substitutional Pt on the W site in amorphous Ni55W45, mean across local environments, one per site / DFT (r2SCAN) (remark: not checked against measurements; a learned potential made the glass; only 1 site gave a value; sites were chosen for an easy hop of the host's atom) / defect-pair binding energy with a neighbouring V_W (positive: attractive, negative: repulsive): 0.21 eV / E_m into a neighbouring V_W: 0.50 eV
a-Ta2O5, reaction Ta-O + CH3OH → Ta-OCH3 + H-O of one molecule with one Ta-O bond, one representative bond, d(Ta–O) = 2.11 Å, forming ∠Ta–O–Ta = 104° and 127°, attacked Ta bound to 6 O, leaving O to 3 Ta / rev-vdW-DF2 on r2SCAN+rVV10 geometries (remark: the same calculation in r2SCAN+rVV10 missed its lab check on reaction energies; a learned potential made the glass; other bonds change too; the search is unsure in glasses with a metal; the attacked bond doesn't fully break; includes a lasting rearrangement of the glass) / ΔE_r with respect to the isolated gas molecule and the empty glass host (exothermic if < 0): 1.70 eV
vapor-phase ligand metathesis of NbF5 with In(CH3)3 giving Nb(CH3)F4 and In(CH3)2F / PW6B95-D3(BJ)//ωB97X-D3(BJ) (remark: not checked against measurements) / relative enthalpy ΔH of the singlet TS in step 2 of 2 at 298 K (separated reactants as zero): -54.5 kJ/mol
a single Co adatom on two layers of pseudomorphic Cu on Rh(111) / transition-state theory on RPBE with PBEsol's prefactor (remark: not checked against measurements; the added element's arrangement is assumed; only a scale, as the barrier is under 3 kT) / surface-diffusion hop rate per path, lowest-barrier direction, 25 °C: 8e+11 s⁻¹ / surface-diffusion hop rate per path, lowest-barrier direction, 100 °C: 1e+12 s⁻¹ / surface-diffusion hop rate per path, lowest-barrier direction, 250 °C: 1.4e+12 s⁻¹ / surface-diffusion hop rate per path, lowest-barrier direction, 400 °C: 1.7e+12 s⁻¹
polar orthorhombic (Pca21) HfO2 with Gd on 6.25% of the cation sites and compensating vacancies on 1.56% of the O sites, (111) film at -1% biaxial strain, one quasi-random Hf30Gd2O63 cell, lowest unconstrained path found for polarization reversal in 32 formula units / HSE06 on r2SCAN+rVV10 geometries (remark: 4f levels left out) / computed E_gap (at the transition state): 5.2 eV
amorphous Ga-Zn oxide (Ga:Zn = 2:1), O atom (bonded to 2 Ga and 1 Zn; to 2 Ga and 2 Zn without the defect; 3.59 Å from the defect) at an O vacancy holding two H (charge 0; as two H on metals; the missing O was bonded to 2 Ga and 2 Zn; nearest metals Zn at 1.7 Å, Ga at 2.0 Å, Ga at 2.2 Å, Zn at 2.4 Å and Zn at 3.5 Å) / DFT (r2SCAN) (remark: not checked against measurements; a learned potential made the glass; with the core hole its sign may differ) / initial-state O 1s binding energy relative to the average for oxygen in the defect-free film: 0.18 eV / O 1s BE shift (initial state only, same atom, defective minus pristine): -0.28 eV
GaAs (F-43m) with B on 3.12% of the Ga sites (6.9×10²⁰ cm⁻³), periodic array of neutral dopants, at the undoped r2SCAN lattice, no spin-orbit coupling / LAK on r2SCAN geometries (remark: the same calculation in HSE06 missed its lab check) / computed change in E_g with doping (host-like valence edge to host-like conduction edge): -0.148 eV
hydroxylated m-HfO2(-111) (2.3 terminal OH and 2.3 μ-OH per nm²), band of the torsion of OH bonded to Hf (mixed with the Hf-O stretch of OH bonded to Hf; one mode per cell) at the reacting site before the step O-H* + GaEt3 → O-GaEt2* + C2H6, lateral cell size 1.3 nm² / r2SCAN+rVV10 (remark: not checked against measurements) / IR intensity per cell with the field normal to the surface: 61 km/mol
SiMe3Cl adsorbed on α-cristobalite SiO2(101) with 4.9 Cl per nm², molecularly adsorbed at 0.61 per nm² / r2SCAN+rVV10 (remark: not checked against measurements) / energy of adsorption, negative when adsorption is favorable: -0.33 eV
Al2Au (Fm-3m), free-standing [100] nanowire (d = 1.17 nm), 36 atoms per unit cell, composition Al24Au12, T = 300 K, transport along the wire axis / PBEsol + non-self-consistent spin-orbit coupling on rescaled r2SCAN geometries (remark: not checked against measurements; partly reconstructed from the ideal cut) / ballistic-limit conductance (chemical potential shift Δμ = -0.2 eV): 6.69 G₀ / ballistic-limit conductance (chemical potential shift Δμ = -0.1 eV): 7.37 G₀ / ballistic-limit conductance (chemical potential shift Δμ = +0.1 eV): 5.99 G₀ / ballistic-limit conductance (chemical potential shift Δμ = +0.2 eV): 5.69 G₀
amorphous gallium-zinc oxide (1:2 Ga:Zn), O atom (bonded to 1 Ga and 2 Zn; 3.93 Å from the defect) at an O vacancy (charge +2; the missing O was bonded to 1 Ga and 2 Zn; nearest metals Zn at 2.3 Å, Zn at 2.6 Å, Ga at 2.9 Å, Zn at 3.1 Å and Zn at 3.1 Å) / LAK on r2SCAN geometries (remark: such values missed their lab check; a learned potential made the glass) / electric quadrupole coupling constant C_Q of the O-17 nucleus: 3.78 MHz
gas-phase protolysis Ru(MeCp)2 + N2H4 → Ru(NH2NH)(MeCp) + MeCpH, MeCpH: 1-methylcyclopentadiene / ωB97X-D3(BJ) / S(TS) − S(separated reactants) at 298 K and 1 bar on the singlet spin surface: -171.2 J/(mol K) / ZPE(TS) − ΣZPE(isolated reactants) for the singlet path: -9.8 kJ/mol
amorphous In-Ga-Zn oxide (In:Ga:Zn = 4:2:3), O atom (neighbours Ga at 1.87 Å (which has 5 O), Zn at 1.97 Å (4 O), In at 2.11 Å (6 O); 3.07 Å from the defect) at an O vacancy (charge 0; the missing O was bonded to 1 In, 1 Ga and 1 Zn; nearest metals In at 1.4 Å, Zn at 1.9 Å, Zn at 2.7 Å, Ga at 3.1 Å and In at 3.4 Å), 1 eV broadening, energy scale calibrated to ZnO's measured peak / r2SCAN with half a core hole (remark: not checked against measurements; a learned potential made the glass) / σ_peak (O K-edge absorption, 1st of 3 peaks): 1.26 Mb / absolute height of the 2nd of 3 peaks in the oxygen K-edge absorption spectrum: 0.97 Mb / O K-edge absorption cross section at the 3rd of 3 peaks: 1.00 Mb
reactant-side complex (gas-phase ligand exchange, InH(CH3)2 + BH3 → InH2(CH3) + BH2CH3), singlet spin state / ωB97X-D3(BJ) / relative entropy at 298 K and 1 bar (vs. separated reactants): -143.7 J/(mol K) / indium–boron interatomic distance for the additional bond joining the reactants: 2.41 angstrom / In-B MBO (additional reactant–reactant bond): 0.31 / hydrogen–boron interatomic distance for the additional bond joining the reactants: 1.28 angstrom / H-B MBO (additional reactant–reactant bond): 0.65 / sum of Hirshfeld atomic charges Σq over the fragment from reactant 1: 0.31 e
interstitial Mn in a-SiCN:H with 39 at.% H, charge state 0, averaged over cells / PBEsol on r2SCAN geometries (remark: not checked against measurements; the glass is a bond-switching model; a lower path may be missing) / effective migration barrier over 10 Å, measured from the lowest site: 2.65 eV
nonpolar o-phase (Pbcn) ZrO2 (011) film with 7 layers of metal ions and vacuum on both sides, indices based on a 5.0 × 5.6 × 5.2 Å unit cell, bare surfaces / r2SCAN on r2SCAN+rVV10 geometries (remark: not checked against measurements; the Pbcn crystal isn't quite a minimum; it may have no barrier to the lower form; only metastable) / γ_surf (mean of both faces): 1.7 J m-2
aqueous conversion of [Co(C6H12NO4)(H2O)2]⁺ (distorted octahedral, quartet, ligand bound by 2 alcohol OH, 1 amine N and 1 carboxyl O, protonated at coordinated alcohol O ×2) to [Co(C6H12NO4)(H2O)3]⁺ (octahedral, quartet, ligand bound by 1 alcohol OH, 1 amine N and 1 carboxyl O, protonated at alcohol O and coordinated alcohol O), balanced by liquid water; ligand, in any protonation state: bicinate / ωB97M-V/SMD//B3LYP-D4 with no outer waters (remark: not checked against measurements) / standard Gibbs energy change (ΔG°, 25 °C): 21.9 kJ/mol
amorphous Ga-Zn oxide (Ga:Zn = 1:5), O atom (bonded to 4 Zn; 3.52 Å from the defect) at an O vacancy holding one H (charge -1; as H on metal; the missing O was bonded to 4 Zn; nearest metals Zn at 1.6 Å, Zn at 1.8 Å, Zn at 1.8 Å, Zn at 2.5 Å and Zn at 3.4 Å) / DFT (r2SCAN) (remark: such values missed their lab check; a learned potential made the glass; metals trap two of the electrons, and in HSE06 such forms are almost never as stable as charge +1) / electric quadrupole coupling constant C_Q of the O-17 nucleus: 2.45 MHz / quadrupole asymmetry parameter η: 0.70
the reaction Ru(cymene)(chd)* + O* → Ru(chd)* + cyclo[C(CH(CH3)2)CH(O)CHC(CH3)CHCH]* on Ru(0001) precovered with 5.0 O per nm², 1.59 nm² cell, chd: 1,3-cyclohexadiene, cymene: p-cymene / r2SCAN+rVV10//rev-vdW-DF2 (remark: the same calculation in rev-vdW-DF2 missed its lab check on clean surfaces' barriers; only an estimate, as no saddle converged; the clean surface's cell may differ in width; the clean surface's value is doubtful) / change in transition-state energy from the clean surface, with both energies relative to the gas: 1.11 eV
gaseous WI5, name: tungsten pentaiodide / binary-encounter-Bethe (BEB) theory on G0W0 levels//ωB97X-D3(BJ) (remark: not checked against measurements) / electron-impact total ionization cross section (TICS) at 70 eV: 33.7 Å² / electron-impact total ionization cross section (TICS) at 100 eV: 30.6 Å² / electron-impact total ionization cross section (TICS) at 200 eV: 22.1 Å² / electron-impact total ionization cross section (TICS) at 500 eV: 12.1 Å² / electron-impact total ionization cross section (TICS) at 1000 eV: 7.11 Å²
Co(CO)3(NO)/CoSi(100) adsorption system (Co/Si-terminated, 2.6 N(CH3)2/nm² preadsorbed), simulation cell of 1.17 nm² in the surface plane / RPBE//rev-vdW-DF2 (remark: the same calculation in rev-vdW-DF2 missed its lab check on clean surfaces; a pose with a barely broken bond is lower; an adsorbed state may be short-lived; it may split as it lands) / E_ad (negative = bound): 0.10 eV
the intermediate in the aqueous cleavage of the Si-O bond of Si(OSiH3)(OH)F-OSiH3 (a cluster model of SiO2) by HO2⁻ (keeping its O-O bond), 3 further explicit waters, etchant at 1 mol/L, associative path; at this point: adduct / B3LYP-D4/C-PCM / interatomic distance r(Si-O) for the bond to the departing group: 1.669 angstrom
AlGaSb2 (P-4m2), molybdenum at the aluminum position (Mo_Al), ordered phase of the alloy / r2SCAN+rVV10 with HSE06 band edges (remark: spin-orbit coupling matters here, and is left out; less sure for a partly filled d or f shell) / trap level E_t − E_v (+1/0): 0.67 eV / donor ionization energy (+1/0): 0.42 eV / acceptor ionization energy (0/-1): 0.97 eV / trap depth E_c − E_t (0/-1): 0.12 eV
wurtzite AlN (P63mc), zirconium at the aluminum position neighboring beryllium at the aluminum position (Zr_Al–Be_Al), lowest-energy configuration for each charge state / DFT (r2SCAN) (remark: not checked against measurements) / lowest principal value of the defect elastic dipole, q = +1, Fermi energy at the valence-band maximum (expansion positive): 6.0 eV / middle principal elastic dipole moment at charge +1, Fermi level at VBM (sign convention: positive expands the crystal): 6.4 eV / highest elastic dipole principal value for the defect with charge +1, Fermi level at the top of the valence band (expansion positive): 13.3 eV